Calculated properties

LDA predicts that AlP (space group P-6m2) has a DOS near EF (about ±0.2 eV) of 0.177 states/eV per atom, an average vF of 4.206 10⁵ m/s, an elastic stiffness constant C11 of 134.8 GPa, an elastic stiffness constant C12 of 171.6 GPa, an elastic stiffness constant C13 of 34.22 GPa and an elastic stiffness constant C33 of 31.95 GPa.
LDA gives WTaS4 (space group P-6m2) a DOS near EF (about ±0.2 eV) of 0.393 states/eV per atom.
RPBE predicts that epsilon-TiH2 (space group I4/mmm) has a DOS near EF (about ±0.2 eV) of 0.373 states/eV per atom, a Drude plasma energy ħω_p averaged over directions of 3.189 eV, a Drude plasma frequency for light polarized in the basal plane of 3.119 eV, a c-axis Drude plasma frequency of 3.325 eV, a ρ × λ (directional average) of 15.21 10⁻¹⁶ Ω m² and an in-plane ρλ product of 15.93 10⁻¹⁶ Ω m².
BLYP gives Al4Ba (space group I4/mmm) (-1.5% uniaxial strain along [001]) a DOS near EF (about ±0.2 eV) of 0.304 states/eV per atom, a strain energy Es of 1.448 meV atom⁻¹ and a uniaxial stress σ (positive in tension) of -1.156 GPa.
PBEsol predicts that cubic perovskite BaNbO3 (space group Pm-3m) has a DOS near EF (about ±0.2 eV) of 0.240 states/eV per atom, a VRH shear modulus G of 96.27 GPa, a modulus of elasticity (Hill average) of 246.6 GPa, an elastic stiffness constant C11 of 353.8 GPa, an elastic stiffness constant C12 of 104.2 GPa and an elastic stiffness constant C44 of 80.85 GPa.
r2SCAN gives MoTaZr2C4 (space group C2/m) (-3% biaxial strain in the (100) plane) a DOS near EF (about ±0.2 eV) of 0.292 states/eV per atom, a strain energy Es of 40.67 meV atom⁻¹ and a mean in-plane stress σ∥ (positive = tensile) of -19.18 GPa.
r2SCAN gives Cu2Se (space group F-43m) (remark: doubtful) a DOS near EF (about ±0.2 eV) of 0.057 states/eV per atom.
LDA gives Al3Co (space group P4/mmm) (+2.4% biaxial strain in the (001) plane) a DOS near EF (about ±0.2 eV) of 0.510 states/eV per atom, an average vF of 5.215 10⁵ m/s and a mean in-plane stress σ∥ (positive = tensile) of 4.347 GPa.
rSCAN predicts that ordered W0.5Mo0.5N (space group P6_3/mmc) has a DOS near EF (about ±0.2 eV) of 0.320 states/eV per atom.
PBEsol gives a sheet of Au2Se2Te (remark: doubtful) a DOS near EF (about ±0.2 eV) of 0.544 states/eV per atom.
PBE gives Al4Ni3 (space group C2/m) (+2.4% biaxial strain in the (100) plane, other dimensions held) a DOS near EF (about ±0.2 eV) of 0.513 states/eV per atom.
r2SCAN predicts that PbGeCSi (space group R3m) has a DOS near EF (about ±0.2 eV) of 0.353 states/eV per atom and an average vF of 9.558 10⁵ m/s.
vdW-DF-cx gives a two-dimensional crystal of MoTiPdSe6 (+2.4% biaxial strain in its plane) a DOS near EF (about ±0.2 eV) of 0.275 states/eV per atom.
PBEsol gives RuPtGeSi (space group Pmc2_1) (remark: doubtful) a DOS near EF (about ±0.2 eV) of 0.119 states/eV per atom.
r2SCAN gives a two-dimensional crystal of SiTe2 a DOS near EF (about ±0.2 eV) of 0.436 states/eV per atom.
PBEsol predicts that Zr2SiO3 (space group P-6m2) has a DOS near EF (about ±0.2 eV) of 0.493 states/eV per atom.
rSCAN predicts that CuCdAuLa (space group F-43m) has a DOS near EF (about ±0.2 eV) of 0.856 states/eV per atom and an average vF of 4.705 10⁵ m/s.
PBEsol gives Zn2Ge (space group Fd-3m) a DOS near EF (about ±0.2 eV) of 0.352 states/eV per atom.
r2SCAN predicts that Zn2PbGe2 (space group I4/mmm) has a DOS near EF (about ±0.2 eV) of 0.264 states/eV per atom.
RPBE gives L12-ordered PtFe3 (at 3 GPa) a DOS near EF (about ±0.2 eV) of 1.071 states/eV per atom, a spin polarization around the Fermi energy of -71.85 % and a highest spin magnetic moment among all atomic sites of 2.755 μ_B. In experiments on PtFe3 (ordered fcc, Pm-3m) at ambient pressure, the ordered moment is 2.7 μB (for Fe).
WC predicts that ZnTiPt2 (space group Fm-3m) has a DOS near EF (about ±0.2 eV) of 0.682 states/eV per atom and an average vF of 4.543 10⁵ m/s.
PBE+D3(BJ) predicts that 1T-PtSe2 (+2% biaxial strain in the (0001) plane, other dimensions held) has a DOS near EF (about ±0.2 eV) of 0.250 states/eV per atom, a strain energy Es of 11.94 meV atom⁻¹ and a mean in-plane stress σ∥ (positive = tensile) of 4.636 GPa.
PBE gives W2As3 (space group C2/m) a DOS near EF (about ±0.2 eV) of 0.379 states/eV per atom.
r2SCAN gives CdAu2Pt4Li (space group Pmmm) (+2.4% biaxial strain in the (001) plane) a DOS near EF (about ±0.2 eV) of 0.431 states/eV per atom.